Calculated properties

At the GFN1-xTB (tight binding) level, ordered InP<sub>0.6</sub>As<sub>0.4</sub> (R3m) (+0.5% uniaxial strain along [0001]) shows a strain energy of 0.151 meV per atom and a σ<sub>uniaxial</sub> (tensile > 0) of 0.362 GPa. According to GGA-PBEsol, ReAuZn2 (P4/mmm) has an average DOS within approximately ±0.2 eV of the Fermi level of 0.572 states/eV per atom and a ⟨v<sub>F</sub>⟩ of 4.472 10⁵ m/s. According to GGA-PBEsol, NaBiSe<sub>2</sub> (R-3m) has a density of 6.129 g cm⁻³, an average distance from each atom to its closest neighbor of 2.958 angstrom, a unit-cell parameter a of 4.168 angstrom, a c lattice constant of 21.06 angstrom and a mean distance between the sodium site and the 6 closest atoms of 3.021 angstrom. Experiment gives NaBiSe2 (NaCl type, disordered cations, Fm-3m) a density of 6.4 g/cm³ (powder, pycnometer). At the r²SCAN+rVV10 level, MgCuP (Pnma) (-1% biaxial strain in the (100) plane) (remark: doubtful: the gap is so narrow that the bands may be crossed or inverted) shows a calculated minimum vertical band gap of 1.185 eV. At the PBE+D3(BJ) level, ordered W<sub>0.5</sub>Mo<sub>0.5</sub>S<sub>1.5</sub>Se<sub>0.5</sub> (P3m1) (+3% biaxial strain in the (0001) plane) (remark: doubtful) shows an ε<sub>s</sub> of 13.2. At the PET-OMat-S (machine-learned potential) level, ordered Zr<sub>0.75</sub>Hf<sub>0.25</sub> (Pm-3m) shows a formation energy of 0.05 eV per atom. According to SevenNet-l3i5 (machine-learned potential), TiScO<sub>3</sub> (R3c) has a bulk modulus of 185 GPa. According to LAK, K<sub>2</sub>SnWO<sub>6</sub> (Fm-3m) (remark: doubtful) has a hole effective mass (harmonic mean over directions) of 1.455 m0.